Simulation summary

Task: estimate the r²SCAN result for Ni$_2$Po$_2$Br in R$\bar{3}$m.
Answer: min. plasma freq. over all directions 1.32 eV, largest principal plasma frequency 4.20 eV, root mean square Fermi velocity 5.14 10⁵ m/s, ρ$_{0λ}$ 20.9 10⁻¹⁶ Ω m², best-axis ρλ product 14.7 10⁻¹⁶ Ω m² and ρ × λ (worst-case axis) 132.4 10⁻¹⁶ Ω m²

Task: estimate the r²SCAN result for Ru$_3$Sc$_3$GeAs$_2$ in P$\bar{6}$2m.
Answer: min. plasma freq. over all directions 1.17 eV, largest principal plasma frequency 6.18 eV, root mean square Fermi velocity 5.68 10⁵ m/s, ρ$_{0λ}$ 21.3 10⁻¹⁶ Ω m², best-axis ρλ product 7.9 10⁻¹⁶ Ω m² and ρ × λ (worst-case axis) 148.6 10⁻¹⁶ Ω m²

Q: What does GGA-PBEsol give for Ta4BC3 in Cmcm?
A: The min. plasma freq. over all directions is 2.34 eV, the largest principal plasma frequency is 5.89 eV, the root mean square Fermi velocity is 6.02 10⁵ m/s, the ρ$_{0λ}$ is 13.4 10⁻¹⁶ Ω m², the best-axis ρλ product is 9.4 10⁻¹⁶ Ω m² and the ρ × λ (worst-case axis) is 47.1 10⁻¹⁶ Ω m².

Q: What does r²SCAN give for LaIr3Si2 in P6/mmm?
A: The min. plasma freq. over all directions is 3.32 eV, the largest principal plasma frequency is 8.15 eV, the root mean square Fermi velocity is 8.15 10⁵ m/s, the ρ$_{0λ}$ is 14.7 10⁻¹⁶ Ω m², the best-axis ρλ product is 7.3 10⁻¹⁶ Ω m² and the ρ × λ (worst-case axis) is 30.1 10⁻¹⁶ Ω m².

Task: estimate the r²SCAN result for shandite-type Sn$_2$Ni$_3$S$_2$ in R$\bar{3}$m.
Answer: min. plasma freq. over all directions 2.39 eV, largest principal plasma frequency 3.73 eV, root mean square Fermi velocity 4.13 10⁵ m/s, ρ$_{0λ}$ 20.1 10⁻¹⁶ Ω m², best-axis ρλ product 16.7 10⁻¹⁶ Ω m² and ρ × λ (worst-case axis) 33.3 10⁻¹⁶ Ω m²

Q: What does r²SCAN give for SnNb$_6$Te in Pm$\bar{3}$?
A: The min. plasma freq. over all directions is 2.27 eV, the largest principal plasma frequency is 2.27 eV, the root mean square Fermi velocity is 3.37 10⁵ m/s, the ρ$_{0λ}$ is 33.7 10⁻¹⁶ Ω m², the best-axis ρλ product is 33.7 10⁻¹⁶ Ω m² and the ρ × λ (worst-case axis) is 33.7 10⁻¹⁶ Ω m².

Q: What does GGA-PBEsol give for Y2ThIrBr3 in P21/m?
A: The min. plasma freq. over all directions is 0.42 eV, the largest principal plasma frequency is 1.33 eV, the root mean square Fermi velocity is 1.40 10⁵ m/s, the ρ$_{0λ}$ is 101.1 10⁻¹⁶ Ω m², the best-axis ρλ product is 47.8 10⁻¹⁶ Ω m² and the ρ × λ (worst-case axis) is 304.0 10⁻¹⁶ Ω m².

Task: estimate the r²SCAN result for B19 CdMg.
Answer: min. plasma freq. over all directions 6.12 eV, largest principal plasma frequency 7.34 eV, root mean square Fermi velocity 11.59 10⁵ m/s, ρ$_{0λ}$ 13.2 10⁻¹⁶ Ω m², best-axis ρλ product 11.5 10⁻¹⁶ Ω m² and ρ × λ (worst-case axis) 15.4 10⁻¹⁶ Ω m²

Q: What does r²SCAN give for IrLaSiN in P4/nmm?
A: The min. plasma freq. over all directions is 3.76 eV, the largest principal plasma frequency is 4.01 eV, the root mean square Fermi velocity is 6.02 10⁵ m/s, the ρ$_{0λ}$ is 20.3 10⁻¹⁶ Ω m², the best-axis ρλ product is 20.1 10⁻¹⁶ Ω m² and the ρ × λ (worst-case axis) is 20.4 10⁻¹⁶ Ω m².

Task: estimate the r²SCAN result for Zr2AsTe in P63/mmc.
Answer: min. plasma freq. over all directions 2.61 eV, largest principal plasma frequency 4.29 eV, root mean square Fermi velocity 5.51 10⁵ m/s, ρ$_{0λ}$ 19.0 10⁻¹⁶ Ω m², best-axis ρλ product 15.2 10⁻¹⁶ Ω m² and ρ × λ (worst-case axis) 37.5 10⁻¹⁶ Ω m²

Q: What does r²SCAN give for SrBa in Pm$\bar{3}$m?
A: The min. plasma freq. over all directions is 2.31 eV, the largest principal plasma frequency is 2.31 eV, the root mean square Fermi velocity is 3.11 10⁵ m/s, the ρ$_{0λ}$ is 31.3 10⁻¹⁶ Ω m², the best-axis ρλ product is 31.3 10⁻¹⁶ Ω m² and the ρ × λ (worst-case axis) is 31.3 10⁻¹⁶ Ω m².

Q: What does GGA-PBEsol give for NbPb4Se2 in P3m1?
A: The min. plasma freq. over all directions is 1.43 eV, the largest principal plasma frequency is 6.25 eV, the root mean square Fermi velocity is 8.18 10⁵ m/s, the ρ$_{0λ}$ is 16.3 10⁻¹⁶ Ω m², the best-axis ρλ product is 11.3 10⁻¹⁶ Ω m² and the ρ × λ (worst-case axis) is 137.0 10⁻¹⁶ Ω m².